| crystal | system | method | remark | entropy of reaction at 298 K and 1 bar [J/(mol K)] | ZPE contribution to the enthalpy of reaction [kJ mol⁻¹] |
|---|---|---|---|---|---|
| gas-phase reaction Si(CH3)2(N(CH3)2)2 + Si(O)(OSiH3)3 → Si(CH3)2(N(CH3)2)(N(CH2)(CH3)) + Si(OH)(OSiH3)3 | second reactant: a molecular model of a non-bridging oxygen, which is an Si-O radical; surface modeled: silica | ωB97X-D3(BJ) | - | 3.4 | -5.1 |
| insertion reaction WF6 + SiCl2 → W(SiCl2F)F5 in the gas phase | - | ωB97X-D3(BJ) | - | -152.1 | 6.7 |
| the gas-phase addition MoO2I2 + HCHO → Mo(HCOO)(OH)I2 | - | ωB97X-D3(BJ) | - | -143.8 | 10.7 |
| vapor-phase ligand redistribution TaCl5 + Al(N(CH3)2)3 → Ta(N(CH3)2)Cl4 + Al(N(CH3)2)2Cl | - | ωB97X-D3(BJ) | - | 32.8 | 1.3 |
| gas-phase reaction MoOCl4 + Si(OSiH3)3 → MoCl4 + Si(O)(OSiH3)3 | second reactant: a molecular model of an E′ centre, which is a threefold Si with an unpaired electron; surface modeled: silica | ωB97X-D3(BJ) | the pair has a much lower bound form, so the molecule may stay on the site instead | 20.8 | -1.0 |
| gas-phase reaction of ScCl3 with (CH3)2NNH2 to form Sc(CH3N(CH3)NH)Cl2 by proton transfer and HCl elimination | - | ωB97X-D3(BJ) | - | -22.5 | -14.1 |
| gas-phase reaction HCl + Si(NH2)4 → NH3 + SiCl(NH2)3 | second reactant: a molecular model of an amino group; surface modeled: silicon nitride | ωB97X-D3(BJ) | - | 24.8 | 5.8 |
| gas-phase reaction between MoO2I2 and atomic H yielding MoO2I and HI by abstraction | - | ωB97X-D3(BJ) | - | 59.0 | 9.9 |
| gas-phase oxidative addition Rh(C2H4)Cp + CH3OH → RhH(C2H4)(CH3O)Cp | - | ωB97X-D3(BJ) | - | -170.7 | 2.0 |
| gas-phase ligand exchange Ru(dmpd)2 + Al(CH3)3 → Ru(dmpd)(CH3) + Al(dmpd)(CH3)2 | dmpd: 2,4-dimethylpentadienyl | ωB97X-D3(BJ) | - | 51.6 | -8.7 |
| the gas-phase ligand exchange ScCl3 + Si2H6 → ScHCl2 + SiH3SiH2Cl | - | ωB97X-D3(BJ) | - | 26.7 | -4.7 |
| GaF3 + AlH3 → GaHF2 + AlH2F (gas-phase ligand exchange) | - | ωB97X-D3(BJ) | - | 19.0 | 3.8 |
| homogeneous gas-phase protolytic reaction between Al(C2H5)3 and HCOOH producing Al(C2H5)2(HCOO) and C2H6 | - | ωB97X-D3(BJ) | - | -36.0 | 5.1 |
| gas-phase reaction Si(CH3)3(OCH3) + SiH(OSiH3)3 → SiH(CH3)3 + Si(OCH3)(OSiH3)3 | second reactant: a molecular model of a hydride; surface modeled: silica | ωB97X-D3(BJ) | - | 5.8 | -1.0 |
| gas-phase reaction HfCl4 + Si(OOH)(OSiH3)3 → Hf(OOSi(OSiH3)3)Cl3 + HCl | second reactant: a molecular model of a hydroperoxide; surface modeled: silica | ωB97X-D3(BJ) | the new group bends back onto the metal, which a surface may not allow | -67.9 | -9.3 |
| reaction of GeH4 with SiH4 to form GeH3SiH3 and H2 in the gas phase | - | ωB97X-D3(BJ) | - | -0.1 | -8.6 |
| gas-phase reaction Si(CH3)3(NHSi(CH3)3) + SiH(OSiH3)3 → Si(CH3)3(Si(OSiH3)3) + Si(CH3)3(NH2) | second reactant: a molecular model of a hydride; surface modeled: silica | ωB97X-D3(BJ) | - | 18.1 | 2.0 |
| Ti(CH3)Cl3 + AlH3 → TiHCl3 + AlH2(CH3) (gas-phase ligand exchange) | - | ωB97X-D3(BJ) | - | 25.5 | 2.5 |
| the gas-phase oxidative addition Ru(CH2CHCHCH2)(CO)2 + Si2H6 → Ru(CH2CHCHCH2)(SiH3)2(CO)2 | - | ωB97X-D3(BJ) | the bond is only partly broken in the product | -192.0 | 14.8 |
| vapor-phase ligand redistribution RhCl(CO)2 + Al(N(CH3)2)3 → Rh(N(CH3)2)(CO)2 + Al(N(CH3)2)2Cl | - | ωB97X-D3(BJ) | - | 10.9 | 0.3 |
| gas-phase reaction RuO4 + Si(OSiH3)3 → RuO3 + Si(O)(OSiH3)3 | second reactant: a molecular model of an E′ centre, which is a threefold Si with an unpaired electron; surface modeled: silica | ωB97X-D3(BJ) | the pair has a much lower bound form, so the molecule may stay on the site instead | 27.3 | -3.4 |
| MoO2Br2 + H2 → MoH(O)(OH)Br2 (addition, gas phase) | - | ωB97X-D3(BJ) | - | -106.3 | 21.5 |
| gas-phase CH3CH2I activation by Ru(CO)3 through oxidative addition to yield Ru(C2H5)I(CO)3 | - | ωB97X-D3(BJ) | - | -181.0 | 5.5 |
| MoO2F2 + N2H4 → MoO(NH2NH)(OH)F2 (addition, gas phase) | - | ωB97X-D3(BJ) | - | -176.7 | 7.3 |